Computed values

gaseous MnCp(CO)(N2)⁻, doublet, anion of: carbonyl(cyclopentadienyl)(dinitrogen)manganese; ωB97X-D3(BJ); shortest distance from the central manganese atom to a ligand carbon atom 1.766 Å; longest Mn–C distance from the central atom to a ligand 2.238 Å; distance from central Mn to ligand N 1.815 Å; C–Mn–Ct angle (Ct = cyclopentadienyl centroid) 135 °; C–Mn–N interatomic angle 93 °; θ(Cp-Mn-N) 132 °